First-principles data

compound & space group & method & result \\
\hline
C$_{13}$H$_{11}$ClN$_{2}$O$_{2}$ & P2$_{1}$ & r2SCAN+rVV10 & electrons per atom (filled shells, C 2p) 2.7; band centre from the valence band top (filled shells, C 2p) -5.08 eV; electrons per atom (filled shells, H 1s) 0.7; band centre from the valence band top (filled shells, H 1s) -5.40 eV; electrons per atom (filled shells, O 2p) 4.3; band centre from the valence band top (filled shells, O 2p) -4.13 eV \\
P$_{2}$Pd$_{7}$Sb & I4/mmm & DFT (r2SCAN) & interband ε2 (3 eV) 12; interband ε2 (5 eV) 7.4 \\